DFT results

compound  symmetry  method  cell volume per atom [Å³ per atom]
Al6CoNi3Pt2  Amm2  DFT (PBEsol)  12.6